compound; symmetry; theory; result
In3Al2BP6; P3m1, trigonal; r2SCAN; "lattice parameter a 3.926 Å; lattice parameter c 19.42 Å; density 3.811 g cm⁻³; average nearest-neighbour interatomic distance 2.329 Å; shortest B–neighbor distance in the first coordination shell 1.938 Å; maximum distance from B to its first-shell neighbors 1.938 Å"
LaRhNiSnSb; P4/nmm; r2SCAN; "lattice parameter a 4.437 Å; lattice parameter c 10.50 Å; density 8.692 g cm⁻³; average nearest-neighbour interatomic distance 2.706 Å; shortest La–neighbor distance in the first coordination shell 3.342 Å; maximum distance from La to its first-shell neighbors 3.451 Å"